DFT results

Ge(111) with one H bonded to every outermost Ge atom, etch step (*Ge)3GeI + I2(g) → (*Ge)2GeI2 + *GeI (I2 breaking the Ge-Ge back bond), periodic surface cell, 1.25 nm² in area by r²SCAN+rVV10 (remark: not checked against measurements; a ligand bridges two atoms, which the equation doesn't show; other bonds change too) → reaction energy from the separated reactants to the product 1.33 eV